First-principles data

crystal; space group; system; functional; result
Au4In3Sn2Sb; P3m1; neutral Au vacancy (next to 1 Au, 4 In and 3 Sn), 30-atom cell, from the pure elements; r2SCAN; formation energy 0.97 eV
(010) Pt₂Cu surface; Cmcm; 11.5 Å film; TM; calculated band gap 0.00 eV